First-principles data

crystal; system; method; remark; d_avg of the bonds involved in the stretching mode [Å]
OH-terminated α-cristobalite SiO2(101) with 4.9 single Si-OH groups per nm²; band of the C-H stretch of CH bonded to two C and Hf (5 modes per cell) at the reacting site before the step O-Hf(C5H5)(NMe2)2* → O-HfH(C5H5)(NMe2)* + MeN=CH2 (earlier: HfCp(NMe2)3 binds at O-H and loses NMe2 as HNMe2), 1.6 nm² supercell; rev-vdW-DF2; -; 1.089
clean Si(111)-2×2 with adatoms; "band of the Si-Si stretch of SiH3 bonded to Si (mixed with the motion of the slab's own bonds; one mode per cell) at the reacting site after the step SiH4(g) → SiH3* + H* (at an adatom and the nearest rest atom (bare Si and bare Si)), 1.5 nm² supercell"; rev-vdW-DF2; the product may have lower forms; 2.352